Simulation summary

Calculations on a (130)-oriented SiO2 surface in C2/m, #12 (terminated by O over Si) with DFT (r2SCAN) yield a surface energy of 0.8 J/m2. Experiment gives SiO2 (phase not stated) a mean surface energy of 0.3 J/m².

Calculations on a (11-20)-oriented Fe3Al13 surface in R3c, #161 (terminated by half a layer of Al over 2 Al) with DFT (r2SCAN) yield a surface energy of 1.5 J/m2.